crystal	symmetry	system	theory	remark	result
underdense amorphous InGaZnO4 of density 5.24 g/cm³	-	Zn atom (bonded to 4 O at 1.94 to 2.10 Å) (the lower in coupling of 2 such), quenched, defect-free, sample ID 6	HSE06 on r2SCAN geometries	such values missed their lab check; a learned potential made the glass; the sign means little, as η is near 1	⁶⁷Zn quadrupolar coupling constant C_Q 17.9 MHz
beryllium-doped HfO2 in the polar Pca2_1 phase, Be on 9.38% of cation sites with compensating V_O on 4.69% of O sites	-	fully relaxed Hf29Be3O61 supercell, one special quasi-random structure	GGA-PBEsol	the polar phase is strongly distorted; a more distorted form of the stress-free polar phase is lower	average clamped static dielectric constant 23.0; κ along the long axis a (static, fixed strain) 20.0; κ along b (static, fixed strain) 23.4; static dielectric tensor component ε33 at fixed strain, with 3 along the polar axis c 25.6
elementary step HCN* → CH* + N* on the Si-terminated (210) surface of TiSi (cell with b < c < a)	-	-	rev-vdW-DF2	-	d(C–N) at the transition state for the bond being cleaved 1.95 Å; magnitude of the imaginary vibrational wavenumber at the saddle point, slab kept rigid 507 1/cm; net charge on the adsorbate at the saddle point (Bader partitioning) -2.33 e; change in forward activation energy on including zero-point energy -0.07 eV
Al substituting for one Si atom at a depth of 1.9 Å in Si-terminated PtSi(011)	-	indices refer to a cell with b < a < c	rev-vdW-DF2	-	vertical position of Al above the clean surface's outermost atoms -1.95 Å; off-site displacement of Al 0.09 Å; r(Al–nearest Pt) 2.50 Å; r(Al–nearest Si) 2.75 Å; net charge on aluminum (Bader partitioning) 1.99 e; maximum displacement of the host atoms 0.13 Å
Hf(CH3NCH2) adsorbed on Hf/N-terminated HfN(100)	-	-	RPBE//rev-vdW-DF2	the same calculation in rev-vdW-DF2 missed its lab check; the program warned about an electronic state	formation energy relative to Hf(s), CH4(g), NH3(g) and H2(g) 3.48 eV
AsH3/monoclinic ZrO2(-111) adsorption system, bare surface	-	molecularly adsorbed at 0.75 per nm²	r2SCAN+rVV10	-	shortest As_ads–Zr_surf bond distance 3.02 Å; maximum adsorption-induced As–H bond length change -0.013 Å
gaseous CH2=CHCN	-	name: acrylonitrile	PBE0-D3(BJ)//ωB97X-D3(BJ)	this method's mean absolute error is over its lab check's limit; more diffuse functions might bind the anion more; the ion is at best metastable; a dipole-bound anion wouldn't show in this basis	adiabatic electron affinity (EA_a) 0.13 eV
substitutional nitrogen pair on neighboring S sites in opposite sublayers of substrate-free monolayer MoS2 (2H phase)	-	-	r2SCAN+rVV10	such values missed their lab check	(0/−) acceptor level above the valence band 1.47 eV; (0/−) acceptor level below the conduction band 0.30 eV; (0/-1) transition level referenced to vacuum -4.69 eV; (−/2−) double acceptor level above the valence band 1.91 eV; (−/2−) double acceptor level below the conduction band -0.14 eV; (-1/-2) transition level referenced to vacuum -4.25 eV
Er-substituted wurtzite AlN (50% cation-site substitution)	-	stress-free, single Al24Er24N48 special quasirandom structure, collective polarization reversal through the hexagonal-BN-like intermediate	r2SCAN+rVV10	not checked against measurements	energy barrier to polarisation reversal, ΔEb 138.1 meV per formula unit; reaction energy of polarization switching, E_final − E_initial, without dopant rearrangement 9.6 meV per formula unit; c-axis spontaneous polarization, half the polarization change on switching 87.0 μC/cm2
interstitial Ir in amorphous Ti47N33O20	-	relaxation started from the biggest holes in the network, averaged over sites	RPBE on r2SCAN geometries	the same calculation in r2SCAN missed its lab check; a learned potential made the glass; other atoms move most in some hops; single hops understate the barrier to diffusion	lowest hopping barrier (single jump) 1.65 eV; solution energy at the transition state of the lowest-barrier hop (bulk Ir reference) 3.22 eV
bare CoSi2(111), ending in a Si-Co-Si trilayer	-	O atom (bonded to 2 Si and Co of the surface) of reacted O3 (split into 2 × O (on Si) and O (on Co and Si)), coverage 0.91 per nm²	r2SCAN ΔSCF on r2SCAN+rVV10 geometries	not checked against measurements; other products may be lower	O 1s binding energy plus the adsorbate-free surface's work function, minus the same level's binding energy for O bonded to O in gas-phase O3 -5.11 eV; ΔBE_initial(O 1s) vs O bonded to O in gas-phase O3 (adsorbate-free surface WF added) -1.46 eV; final-state relaxation contribution to the O 1s chemical shift referenced to O bonded to O in the free O3 molecule with the pre-adsorption surface work function added -3.65 eV
tantalum mononitride (TaN)	P-6m2, no. 187	WC structure, under uniaxial tensile stress along [10-10]	RPBE	-	true stress at 15% tensile strain 55.2 GPa; true stress at 17.5% tensile strain 57.9 GPa; true stress at 18.8% tensile strain 58.0 GPa; true stress at 20% tensile strain 57.6 GPa; true stress at 21.2% tensile strain 56.9 GPa; true stress at 22.5% tensile strain 53.1 GPa
C	Fd-3m	Cu on C's site, charge -1, spin 1, about C2v symmetry, nucleus: C with 4 C at 1.50 to 1.56 Å, 2.61 Å from the atom with the most spin, mean of 4 alike	HSE06	-	¹³C isotropic hyperfine parameter a_iso -7.65 MHz; dipolar ¹³C hyperfine coupling constant T (A∥ = a_iso + 2T) 0.68 MHz; N↑ − N↓ in the atom's Voronoi cell -0.001 electrons; l = 0 projected spin population in the atom's PAW sphere -0.002 electrons; local p-channel spin population (PAW-sphere projection) -0.008 electrons
elemental silicon-I	-	Fe_{Si}, net magnetization 4 μB (q = 0), 5 μB (q = -1)	r²SCAN	the spin is unsure; such barriers missed their lab check, and real ones can be far lower	classical e⁻ capture barrier (CCD curve crossing, q_initial = 0) 0.37 eV; Marcus electron-capture barrier, q = 0 0.51 eV; hole capture barrier from Marcus theory (initial charge state -1) 0.34 eV
amorphous SiO2 with a methylated surface, used as a model of SiOCH, having 2.8 Si-CH3 and 1.4 OH per square nanometer	-	reaction BuPO3H2 → O2P(OH)Bu* + H* (by O-H scission, opening one of the surface's Si-O bonds; BuPO3H2 = butylphosphonic acid), in-plane cell area 1.45 nm²	HSE06-D3(BJ)//r2SCAN+rVV10	not checked against measurements; one patch of a glass that a learned potential made; the slab may have a lower form	reaction energy from the separated reactants to the adsorbed products -0.68 eV
gaseous SnHCl	-	name: chlorohydridotin	ωB97X-D3(BJ)	-	ω_1 (harmonic, 3 modes in ascending order) 362 1/cm; ω_2 (harmonic, 3 modes in ascending order) 618 1/cm; ω_3 (harmonic, 3 modes in ascending order) 1769 1/cm
Zn-doped SrTiO3 perovskite (1 Zn replacing Sr per 4 f.u.)	-	stress-free, space group Pm, pseudocubic axes a ≤ b ≤ c	r2SCAN+rVV10	not checked against measurements	a-axis length 3.815 Å; b 3.849 Å; unit cell parameter c 3.987 Å; V/Z 58.52 Å3; average M–X–M angle between connected octahedra 157.3 degrees; maximum deviation from 90° of the angles between lattice vectors 1.7 degrees
monoclinic hafnium dioxide	P21/c, no. 14	nearest-neighbor V_{O}–La_{Hf} pair, charge +1, on the O site with 3 Hf at 2.04 to 2.14 Å, atom: Hf with 6 O at 2.02 to 2.15 Å, 2.3 Å from the defect	r2SCAN ΔSCF	such values missed their lab check, which had only other elements; the frozen core may make Hf's shifts 10 to 20% too large	Hf 4f core-level shift relative to the perfect crystal 0.46 eV; initial-state contribution to the Hf 4f core-level shift relative to the perfect crystal 0.44 eV; final-state contribution to the Hf 4f core-level shift relative to the perfect crystal 0.02 eV
gas-phase ion-pair formation e⁻ + Ga(NMe2)3 → Ga(NMe2)2⁺ + NMe2⁻ + e⁻	-	-	PBE0-D3(BJ)//ωB97X-D3(BJ)	not checked against measurements	thermochemical threshold at 0 K 8.83 eV
reaction Si2H6* → 2 SiH3* on Si-terminated C54-TiSi2(111) precovered with 3.7 N(CH3)2 per nm²	-	slab cell with a surface area of 1.36 nm²	harmonic transition-state theory on RPBE//rev-vdW-DF2	the layer rearranges into a higher form than its reference, and a lower one may exist	log10 of the reverse rate constant in s⁻¹ at 300 °C, per site at unit coverages 7.4; log10(sr) at 300 °C, with sr the reactive sticking coefficient without blocking by the layer -20.7
hafnium orthosilicate (HfSiO4)	I41/amd, no. 141	F_{O}, charge 0, spin 1/2, about Cs symmetry, nucleus: Hf with 8 O at 2.11 to 2.26 Å, 4.82 Å from the atom with the most spin	DD-PBE0 on HSE06 geometries	this charge is never the stable one	N↑ − N↓ in the atom's Voronoi cell 0.011 electrons
AlH(CH3)Cl* → AlH(CH3)* + Cl* step on the Al-terminated γ-TiAl(110) slab	-	-	harmonic transition-state theory on optB88-vdW//rev-vdW-DF2	the same calculation in rev-vdW-DF2 missed its lab check on barriers	decadic logarithm of the forward rate coefficient in s⁻¹ at 200 °C 10.4; decadic logarithm of the forward rate coefficient in s⁻¹ at 300 °C 10.9; decadic logarithm of the forward rate coefficient in s⁻¹ at 400 °C 11.2; log10 of the reverse rate constant in s⁻¹ at 300 °C, per site at unit coverages 12.2; log10 of the reactive sticking coefficient at 300 °C 0.0
TiAlN2	I41/amd, no. 141	F bound to the N vacancy, F adjacent to 3 Al and 3 Ti	r2SCAN+rVV10 on rescaled r2SCAN geometries	not checked against measurements	Eb of interstitial F to the vacancy (no ZPE, Eb > 0 for attraction) 5.91 eV; F–vacancy binding energy (relative to interstitial F, positive for attraction, with r2SCAN ZPE correction) 5.92 eV
the reaction CH3C(CH)CH2* → CH2C(CH)CH2* + H* on Ru(10-15)	-	-	RPBE//rev-vdW-DF2	not checked against measurements	ΔE_rxn (species adsorbed separately) -0.37 eV
hydroxylated (0001) surface of α-Al2O3 with a bridging OH density of 15.3 nm⁻²	-	Cl atom (in Cl3Zr; bonded to Zr; accepting an H bond from O; Cl-Zr 2.42 Å; one of 2 alike) of the adsorbed product of the step O-H* + ZrCl4 → O-ZrCl3* + HCl, adsorbate coverage of 0.73 per nm²	r2SCAN+rVV10	the product may have lower forms	H-bond distance as acceptor, measured to the H on the donor O 2.37 Å; vertical distance above the highest heavy atom of the adsorbate-free surface 2.9 Å
rutile TiO2 with 2 Al_Ti and 1 V_O per 16-f.u. cell	-	lowest arrangement found, (100) film at -1% biaxial strain, space group Cm, the ideal rutile cell's axes	LDA	the same calculation in r2SCAN+rVV10 missed its lab check; the rutile cell can't hold a distortion that may lower it; r2SCAN+rVV10 missed a lab check of how strain shifts anatase's soft mode; undoped rutile TiO2 comes out much too soft	soft-mode frequency (E ∥ a) 88 1/cm; soft-mode frequency along the b axis 88 1/cm; soft phonon frequency for polarization along c 80 1/cm; fraction of the a-axis ionic permittivity due to the soft mode 0.37; relative contribution of the soft mode to the lattice dielectric constant along b 0.30; fractional soft-mode contribution to ε_ion along c 0.44
wurtzite gallium(III) nitride	-	H_{i}, lowest-energy structure taken separately for each charge	DD-r2SCAN	not checked against measurements	Ω_rel for q = +1 with EF at the valence-band maximum 6.7 Å3; relaxation volume of the defect with charge +1, electron chemical potential at the CBM 12.8 Å3; linear strain dependence of the formation energy under in-plane biaxial tension on (001), defect charge +1, Fermi level pinned at the valence band edge -121 meV/%; strain derivative of the defect formation energy under uniaxial tension along [100], charge state +1, Fermi level at the VBM -41 meV/%
free pair of neutral calcium and rhodium atoms	-	head-on impact, CM-frame energies, lowest electronic state obtained	scalar-relativistic PBE0	not checked against measurements	distance of closest approach at 1000 eV 0.581 Å; distance of closest approach at 3000 eV 0.3977 Å
short-circuited SrIrO3/PbTiO3/SrIrO3 (001) capacitor with a tetragonal P4mm film and SrO-terminated electrodes	-	17 cation planes thick, ending in TiO2, cubic perovskite SrIrO3 strained to fit the film, abrupt single-domain model, planes counted from the interface that the polarization points away from	r2SCAN+rVV10	not checked against measurements	average cation Bader charge in cation layer 13 2.31 e; average cation Bader charge in cation layer 14 1.44 e; average cation Bader charge in cation layer 15 2.31 e; average cation Bader charge in cation layer 16 1.43 e; average cation Bader charge in cation layer 17 2.29 e
HfF4 (100)	-	reaction Hf* + F* + Al(CH3)3(g) → Hf(CH3)* + AlF(CH3)2(g) at a top Hf atom (originally bonded to 6 F), 1.52 nm² slab cell	rev-vdW-DF2//r2SCAN+rVV10	not checked against measurements	ΔE of ligand uptake 0.20 eV
gaseous SiFClBrI	-	name: bromochlorofluoroiodosilane	binary-encounter-Bethe (BEB) theory on Hartree-Fock orbitals with an ωB97M-V threshold	not checked against measurements	total electron ionization cross section at 12 eV 0.504 Å²; total electron ionization cross section at 15 eV 2.37 Å²; total electron ionization cross section at 20 eV 5.88 Å²; total electron ionization cross section at 30 eV 10.5 Å²; total electron ionization cross section at 50 eV 13.9 Å²; total electron ionization cross section at 70 eV 14.4 Å²
gas-phase reaction Cu4Cl4 → 4 CuCl	-	-	optB88-vdW//PBE0-D3(BJ)	not checked against measurements	dissociation enthalpy (T = 298 K) 739.8 kJ/mol